When substitutional Ni on the Si site in 3C-SiC in F-43m (spin-polarized, total moment 2 μB at charge state 0 and 3 μB at charge state -1) is calculated with DD-r²SCAN (remark: such values missed their lab check), the vertical photoluminescence energy for electron capture at charge 0 is 1.27 eV, the vertical optical ionization energy, electron to the conduction band, initial charge state -1 is 1.81 eV, the vertical emission energy for radiative capture of a hole by the defect in charge state -1 is 0.79 eV and the optical ionization energy (vertical) for hole detrapping from charge 0 is 1.33 eV.
When α-MoB (r2SCAN lattice parameters and atomic positions) is calculated with r²SCAN + SOC + Boltzmann transport with a constant relaxation time (remark: the same calculation in r2SCAN missed its lab check on Hall coefficients for a constant mean free path), the 295 K ordinary Hall coeff. (low field, B along a, − for electrons, + for holes) is -1.23 ×10⁻¹⁰ m³/C, the ordinary part of the weak-field Hall coefficient at 295 K for H//c (R_H < 0 if electron-like) is -0.338 ×10⁻¹⁰ m³/C and the ordinary Hall coefficient R_0 in the weak-field limit at 295 K, averaged over directions (negative for electron-like carriers) is -0.935 ×10⁻¹⁰ m³/C.
We ran scalar-relativistic r²SCAN on the Al + Ag system (two neutral atoms in free space) (lab energies for Al on stationary Ag, classical scattering off the repulsive wall of the lowest electronic state found) (remark: not checked against measurements) and found that its nuclear stopping power per unit atomic number density at 125 eV is 146 eV Å², its nuclear stopping power per unit atomic number density at 375 eV is 270 eV Å², its nuclear stopping power per unit atomic number density at 1250 eV is 448 eV Å² and its nuclear stopping power per unit atomic number density at 3750 eV is 643 eV Å².
We ran DFT (r2SCAN) on an additional tin atom in the amorphous W4N matrix (relaxation started from the biggest holes in the network, averaged over sites) (remark: a learned potential made the glass) and found that its atoms-in-molecules (AIM) charge on Sn in its relaxed site is 0.11 e, its Sn Bader volume at the local minimum is 17.0 Å³, its Sn magnetic moment at the energy minimum is 0.0 μ_B and its separation of the tin atom from its closest neighbor in the relaxed state is 2.46 Å.
When the reaction CH3C(O)2CHC(CH3)O* → CH3C(CH)O* + CH3C(O)O* on Ru(0001) is calculated with r²SCAN+rVV10//rev-vdW-DF2 (remark: the same calculation in rev-vdW-DF2 missed its lab check), the activation energy (E_a) relative to the adsorbed reactant state is 0.44 eV.
We ran ωB97M-V//ωB97X-D3(BJ) on the gas-phase dissociation W(vinyl)F5⁻ → W(vinyl)F4 + F⁻ (remark: not checked against measurements) and found that its dissociation energy D_0 is 3.84 eV.
We ran ωB97M-V//ωB97X-D3(BJ) on dissociative electron ionisation of isolated Ca(OH) (products: Ca, OH⁺, 2 e⁻) (remark: not checked against measurements) and found that its thermodynamic threshold (T = 0 K) is 16.89 eV.
We ran r²SCAN+rVV10//rev-vdW-DF2 on NH2N adsorbed on Rh(111) (remark: the same calculation in rev-vdW-DF2 missed its lab check; the slab's lower magnetic state isn't used) and found that its formation energy referenced to gas-phase NH3 and H2 is 1.03 eV.
When H2PO4⁻-mediated hydrolysis of the Si–O linkage in the SiO2 model compound Si(OH)F2-OSiH3 under aqueous conditions (plus 3 explicit H2O, etchant conc. 1 M, proceeding associatively on a path other than the lowest found) is calculated with ωB97M-V/C-PCM//B3LYP-D4 (remark: this method missed its lab check), the Gibbs free energy barrier at 25 °C (largest rise from the reactants or any preceding minimum) is 42.4 kJ/mol.
We ran DFT (r2SCAN) on a free-standing 0.76 nm thick (110) film of Cu in Fm-3m (thickness: 6 atomic layers, top-side adsorbate: ordered O at 5.5 atoms/nm², temperature: 300 K, transport direction: [1-10]) (remark: not checked against measurements) and found that its width-normalised ballistic conductance for a chemical potential shift of -0.2 eV is 5.49 G₀/nm, its width-normalised ballistic conductance for a chemical potential shift of -0.1 eV is 7.22 G₀/nm, its width-normalised ballistic conductance for a chemical potential shift of +0.1 eV is 6.34 G₀/nm and its width-normalised ballistic conductance for a chemical potential shift of +0.2 eV is 6.51 G₀/nm.
We ran HISS on substitutional Ta on the Ga site in alpha-GaN (spin-polarized, total moment 0 μB at charge state +2 and 1 μB at charge state +1) and found that its ΔQ in the one-dimensional configuration coordinate diagram (+2/+1) is 1.74 amu^½ Å and its maximum atomic displacement between charge states +2 and +1 is 0.10 Å.
We ran ωB97M-V//r²SCAN+rVV10 on the reaction Al(acnac)2* + F* → Al vacancy + AlF(acnac)2(g) (acnac = 4-iminopent-2-en-2-olate) at a top Al atom (originally bonded to 3 O and 3 F) on fluorinated α-Al2O3(0001), θ(F) = 15.3 nm⁻² (lateral cell area of 1.37 nm²) (remark: not checked against measurements; a state may be metastable; crowded by its periodic images) and found that its desorption energy (E_des) of the etch product is 2.41 eV.
We ran r²SCAN+rVV10 on a gain peak (mostly the Si-H stretch of SiH bonded to Ge and two Si) in the infrared difference spectrum (after less before, reacting groups only, field normal to the surface, 20 cm-1 line width) of the step SiH4(g) → SiH3* + H* (at the two atoms of one dimer (bare Si and bare Ge)) on Si(001)-(2×1) slab with the remaining surface sites passivated by hydrogen (lateral cell size 2.4 nm²) (remark: not checked against measurements; this method's intensities are noisy on Si and Ge, and weak ones by twofold or more; the product may have lower forms) and found that its increase in infrared intensity per cell (equivalent single line of the same height) is 14 km/mol.
We ran ωB97M-V/C-PCM//B3LYP-D4 with no outer waters on ligand substitution in aqueous medium according to [Ag(H2O)5]⁺ + C2H2N3⁻ → [Ag(C2H2N3)(H2O)] + 4 H2O (ligand, in any protonation state: 1,2,4-triazole) (remark: the same calculation in ωB97M-V/SMD missed its lab check; a structure keeps a stray imaginary mode) and found that its base-10 logarithm of the binding constant K at 25 °C is 9.3.
When the gas-phase reaction Ni(acac)2 → Ni(acac) + acac (acac: acetylacetonate) is calculated with optB88-vdW//PBE0-D3(BJ) (remark: not checked against measurements; a ground state's spin is unsure), the reaction enthalpy at 298 K is 385.7 kJ/mol.
When the reaction HCl* → Cl* + H* on Si-terminated CoSi2(111) precovered with 5.4 SiCl per nm² (simulation cell of 1.12 nm² in the surface plane) is calculated with RPBE//rev-vdW-DF2 (remark: the reactant is unbound in this method, so this means little), the activation energy (E_a) relative to the adsorbed reactant state is 0.37 eV.
When the electron-attachment-induced cleavage of vapor-phase CoOCl2 into neutral CoCl2 and the atomic oxygen anion is calculated with B2GP-PLYP-D3(BJ)//ωB97X-D3(BJ) (remark: not checked against measurements), the thermodynamic threshold (T = 0 K) is -0.34 eV.
We ran DFT (r2SCAN) on the 11 O atoms (those within 4 Å of the defect) at an O vacancy (charge +2; the missing O was bonded to 1 In and 3 Zn; nearest metals Zn at 1.8 Å, Zn at 2.7 Å, In at 3.1 Å, Zn at 3.5 Å and Ga at 3.6 Å) in amorphous mixed oxide of indium, gallium and zinc in the atomic proportions 2:1:2 (remark: not checked against measurements; a learned potential made the glass; includes a lasting rearrangement of the glass; without the cell's charged background, about 0.2 eV higher per unit of positive charge) and found that its initial-state ⟨E_B(defect) − E_B(no defect)⟩ for the O 1s level of the same atoms is -0.28 eV.
We ran optB88-vdW//rev-vdW-DF2 on the reaction N2H4* → 2 NH2* on Mo(110) precovered with 10.7 O per nm² (1.12 nm² cell) (remark: the same calculation in rev-vdW-DF2 missed its lab check on clean surfaces' barriers; the layer has a lower arrangement that the search missed; any barrier to entering the layer is left out) and found that its transition-state energy referenced to the vapour-phase reactant is -1.11 eV.
We ran ωB97M(2)//PBE0-D3(BJ) on the gas-phase reaction [GeI2]2 → 2 GeI2 (remark: not checked against measurements) and found that its ΔH_diss(298 K) is 89.8 kJ/mol.
We ran a collision-limit estimate on CCSD(T)//PBE0-D3(BJ) on the gas-phase reaction Se(OH)2 → Se(OH) + OH (remark: not checked against measurements) and found that its log10(k∞,max/s⁻¹) at 200 °C is -13.4, its log10(k∞,max/s⁻¹) at 300 °C is -7.9 and its log10(k∞,max/s⁻¹) at 400 °C is -4.1.
We ran rev-vdW-DF2 on P in place of one Ir atom 0.8 Å below the Si-terminated IrSi(011) surface (axes b < a < c, P relaxes off the site) (remark: this method missed its lab check on pure metals; metastable, as the impurity lies lower away from the site; reference state: a whole plane shifted sideways, so it may depend on the slab's size) and found that its E_seg (vs. equivalent site 3.5 Å deep, negative when this site is preferred) is -0.78 eV.
We ran r²SCAN + SOC on NaBa2O (sodium barium oxide) in Cmme (relaxed using the r2SCAN functional, a the shortest axis and b the longest) (remark: without dispersion, so weakly bound layers or chains may lie too far apart) and found that its specific Sharvin conductance, (111) plane is 0.188 ×10¹⁵ S/m².
When 75% Zr-substituted polar orthorhombic HfO2 (Pca21) with layer-by-layer dopant filling of adjacent cation planes normal to a (σ = 0, Zr24Hf8O64 supercell) is calculated with DFT (PBEsol) (remark: not checked against measurements), the one third of the trace of the optical dielectric tensor is 5.43.